Simulation summary

crystal & space group & case & method & remark & result & lab value \\
\hline
Mg3N2 & P63/mmc & (10-10) surface, 6.0 Å film & TASK & - & E$_{vac}$ − E$_{CBM}$ 1.32 eV & - \\
trigonal SnGe$_5$Se$_5$Te & P3m1, trigonal & $\mathrm{Bi_{Sn}}$ defect, 1 in every 4 substituted & r2SCAN meta-GGA & - & lattice parameter a 4.008 Å; unit cell dimension c 21.77 Å; mean dopant-site bond length (CN = 6) 3.078 Å; ΔV$_{atom}$/V$_{atom}$ 0.172 % & - \\
tetragonal lead tetroxide & P4$_2$/mbc, tetragonal & $\mathrm{Cd_{Pb}}$ defect (6-fold site), 1 in every 12 substituted & DSH & doubtful: the moment doesn't fit the electron count, so bands are partly filled on this k-mesh & calculated largest gap near E$_F$ 1.717 eV; calculated occupied-unoccupied gap 0.000 eV; net spin magnetisation per cell 1 μ_B; max. atomic spin moment m$_s$ 0.103 μ_B & undoped Pb3O4 (red lead, P42/mbc): band gap 2.25 eV \\
orthorhombic Ba$_2$Pd$_4$SbBi$_3$ & C222, orthorhombic & - & HSE06 hybrid DFT & - & D(E) averaged from about 0.4 eV below to about 0.4 eV above E$_F$ 0.437 states/eV per atom & - \\